Computed values

ditungsten nitride (space group I41/amd, no. 141), Si hopping between interstitial positions by r2SCAN -> QB(Si, TS) from Bader charge analysis -0.17 e, Si magnetic moment at the saddle point 0 μB, transition-state relaxation volume 25.5 Å^3, minimum Si-W distance at the transition state 2.29 Å, minimum Si-N distance at the transition state 2.84 Å
grain boundary diffusion of Ti along the Σ5 (310)[001] symmetric tilt grain boundary in fcc Al by RPBE (remark: the same calculation in r2SCAN missed its lab check) -> energy difference between substitutional Ti and the most stable state of Ti there 0.00 eV, ΔE(Ti_Al–V_Al) vs. the lowest-energy Ti configuration there 0.61 eV, energy penalty for Ti as an interstitial or interstitialcy relative to its most stable state there 0.34 eV
2H-MoSe2 (P63/mmc) with F on 1% of the Se sites (3.2×10²⁰ cm⁻³), bulk layered crystal, periodic array of neutral dopants, at the undoped r2SCAN+rVV10 lattice, a competing form, site symmetry 3m by r2SCAN+rVV10 (remark: not checked against measurements) -> energy relative to the preferred form with site symmetry m 0.20 eV, mean F nearest-neighbour bond length 2.273 Å, displacement of the F atom from its ideal lattice site 0.39 Å, magnetic moment per dopant atom 0.99 μB
the reaction W((CH3)3CN)* → W(CH3C(CH2)(CH3)N)* + H* on W(110) by optB88-vdW//rev-vdW-DF2 (remark: the same calculation in rev-vdW-DF2 missed its lab check; a bond is so stretched that an adsorbate may be little more than its pieces; a ligand is bound by another atom than usual; the barrier may be too low, as DFT didn't follow the whole path) -> activation barrier relative to the adsorbed reactant 0.75 eV
surface step [CH3][N]1[Si]2[N]([CH3])[C]12[CH3]* → cyclo[C(CH3)(NCH3)N(CH3)Si]* on Co(0001) by harmonic transition-state theory on rev-vdW-DF2 (remark: this method missed its lab check on barriers; further bonds break past the saddle) -> lg(k_fwd/s⁻¹) at 200 °C 2.7, lg(k_fwd/s⁻¹) at 300 °C 4.0, lg(k_fwd/s⁻¹) at 400 °C 4.9
fluorinated m-HfO2(001) with 7.6 bridging F/nm², C atom (bonded to 2 C and N) of intact adsorbed aniline, coverage 0.95 per nm² by HSE06 ΔSCF on r2SCAN+rVV10 geometries (remark: its lab check passed, but had no case like this; one of several forms of this termination; the surface is metastable, as it has a lower form) -> C 1s core-level binding energy (CLBE, from the surface's pre-adsorption vacuum level, aligned to one measured peak) 291.46 eV
an extra Zr atom in amorphous Ta50Si20N30, relaxed from the largest voids, mean over sites by PBEsol on r2SCAN geometries (remark: the same calculation in r2SCAN missed its lab check; a learned potential made the glass; single hops understate the barrier to diffusion) -> smallest single-jump activation barrier 2.07 eV, solution energy at the transition state of the lowest-barrier hop (bulk Zr reference) 1.28 eV
amorphous In-Ga oxide (In:Ga = 3:1), In atom (bonded to 5 O; 2.54 Å from the defect) at interstitial H (charge +1; as a hydroxyl; nearest metals In at 2.5 Å, In at 2.7 Å, In at 2.9 Å, In at 3.2 Å and In at 3.3 Å) by r2SCAN (remark: such values missed their lab check, which had only other elements; a learned potential made the glass; the sign means little, as η is near 1) -> C_Q (e²qQ/h) of ¹¹⁵In 265 MHz, EFG asymmetry parameter η 0.92
NH3 on Ir(211) precovered with C5HF6O2 (hfac) at 1.6 per nm², 1.82 nm² cell, hfac: hexafluoroacetylacetonate by RPBE//rev-vdW-DF2 (remark: the same calculation in rev-vdW-DF2 missed its lab check on clean surfaces) -> adsorption energy ΔE_ads (exothermic negative) -1.25 eV
a-InGaZnO4 at a low density of 5.24 g/cm³, O atom (neighbours Ga at 1.75 Å (which has 3 O), Ga at 1.90 Å (4 O), Zn at 1.96 Å (4 O); 2.95 Å from the defect) at an O vacancy (charge +2; the missing O was bonded to 2 In and 1 Ga; nearest metals In at 2.4 Å, Ga at 2.5 Å, In at 2.6 Å, Ga at 3.2 Å and In at 3.4 Å), 1 eV broadening, energy scale calibrated to ZnO's measured peak by r2SCAN with half a core hole (remark: not checked against measurements; a learned potential made the glass) -> X-ray absorption cross-section σ at O K-edge peak 1 of 2 0.86 Mb, maximum cross-section σ_max of O K-edge absorption peak 2 of 2 1.12 Mb
Si(111), with one F on each top Si atom, Cl atom (bonded to Si of the surface) of reacted BCl3 (split into BCl2F (with F from the slab, with no bond to the surface) and Cl (on Si)), coverage 0.87 per nm² by r2SCAN on r2SCAN+rVV10 geometries (remark: an idealized termination; other products may be lower) -> Cl Bader charge (ground state) -0.71 e, Q_Bader of Cl (final state, incl. core-hole charge) 0.01 e, gain in QTAIM electron population of the adsorbate due to the core hole (exaggerates the charge transfer) 0.27
a 6-atom Re cluster on bare rutile TiO2(110), lowest form found, unreacted with the surface by r2SCAN+rVV10 (remark: this method missed its lab check; rests on an intact structure that is metastable against reacting with the surface; depends on the slab's thickness) -> energy gain per atom on clustering of isolated adatoms (positive if clustering is favourable) 2.56 eV, energy required to detach a single atom from the cluster onto the bare surface as an isolated adatom 3.17 eV, energy to split into supported clusters of 4 and 2 atoms 3.25 eV
SiH4 adsorbed on Si-terminated RhSi(011) (MnP type, axes b < a < c) carrying 15.2 preadsorbed Si per nm², 1.58 nm² cell by optB88-vdW//rev-vdW-DF2 (remark: the same calculation in rev-vdW-DF2 missed its lab check on clean surfaces; it binds differently on the clean surface) -> change in adsorbate binding energy from the clean surface (positive = weakened, negative = strengthened) 0.02 eV
hafnon (hafnium silicate), Au hopping between interstitial positions, path: the lowest for long-range travel along one line, charge -1 by r2SCAN (remark: a rival form or path lies close; not checked against measurements) -> diffusion barrier at -1.5% volume change under isotropic (hydrostatic) strain 0.400 eV, diffusion barrier at +1.5% volume change under isotropic (hydrostatic) strain 0.365 eV, hopping barrier for (001) biaxial strain of -2% 0.462 eV, hopping barrier for (001) biaxial strain of +2% 0.219 eV, Em under [100] uniaxial stress at -1% strain (most favourable orientation) 0.411 eV, Em under [100] uniaxial stress at +1% strain (most favourable orientation) 0.332 eV
gas-phase dissociation Ti(OMe)3(OSiMe3)⁺ → Ti(OMe)3 + OSiMe3⁺ (rearranged) by ωB97M-V//ωB97X-D3(BJ) (remark: not checked against measurements) -> dissociation energy (T = 0 K) 1.91 eV
Ti(CH3)Cl3/Al3Ti(110) (Al termination, CH3 precoverage 7.1 nm⁻²), 1.4 nm² cell by rev-vdW-DF2 (remark: an adsorbed state may be short-lived; the layer has a lower arrangement that the search missed; the search may have missed a lower arrangement of the layer; the layer is metastable) -> Ti–C bond length in the adsorbate 2.04 Å, C–H bond length in the adsorbate 1.10 Å, Ti–Cl bond length in the adsorbate 2.19 Å